Simulation summary

NaZnInCl4 in P21/m / r2SCAN+rVV10 / CBM effective mass 1.10 m_0
Ta3Cr2Ru in #123 / r²SCAN / second-order elastic constant C11 418 GPa / second-order elastic constant C12 156 GPa / second-order elastic constant C13 141 GPa / second-order elastic constant C33 434 GPa / second-order elastic constant C44 70.9 GPa / second-order elastic constant C66 82.9 GPa
ZrGa2Al in #123 / r²SCAN / interband contribution to ε_2 at 0.5 eV 43 / interband contribution to ε_2 at 0.75 eV 32 / interband contribution to ε_2 at 1 eV 27 / interband contribution to ε_2 at 1.25 eV 25 / interband contribution to ε_2 at 1.5 eV 19 / interband contribution to ε_2 at 2 eV 14
SrIrPdSn2 in #129 / r²SCAN / average Bader volume per Sr atom 19.1 Å^3 / average Bader volume per Ir atom 28.4 Å^3 / average Bader volume per Pd atom 23.2 Å^3 / average Bader volume per Sn atom 21.9 Å^3
La3FeIn in #221 / r²SCAN / atomic volume 29.0 Å3/atom
WO3 in #185 / r²SCAN / m*_DOS (electrons) 2.4 m_0 / conduction-band effective DOS at 300 K 9.4e+19 cm^-3 / splitting between the lowest and second-lowest conduction bands 0.18 eV / hole effective mass 2.0 m_0 / hole density-of-states effective mass 6.2 m_0 / effective density of states for holes at T = 300 K 3.9e+20 cm^-3
La5Sn2O12 in #12 / r²SCAN / d ln μ/d ln V of the magnetic moment μ 0.26 / inverse volume compressibility 132 GPa
Sr3Zn3Ga in #12 / r²SCAN / principal component of the electric field gradient at the gallium site 4.95 ×10²¹ V/m² / EFG asymmetry parameter η at the Ga site 0.22 / Ga quadrupolar coupling magnitude 20.5 MHz / highest nuclear quadrupole resonance frequency of gallium 10.3 MHz
Hf4PS5 in C2/m / r²SCAN / second-order elastic constant C44 63.9 GPa / second-order elastic constant C55 35.4 GPa / second-order elastic constant C66 50.7 GPa / second-order elastic constant C15 6.4 GPa / second-order elastic constant C25 -13.6 GPa / second-order elastic constant C35 -13.9 GPa
Li2CuRhF8 in #65 / r²SCAN / atomic volume 10.9 Å3/atom
Hf3Cu4Ga2 in C2/m / r²SCAN / width of the photon-energy range with hyperbolic dispersion 0.00 eV / absorptive part ε_2 of the interband dielectric function averaged from 800 to 2500 nm 39
WRh4Zn3 in P4/mmm / r²SCAN / CIELAB lightness L* 79 / CIELAB a* (+ red, − green) -1 / b* -2 / chroma C* 2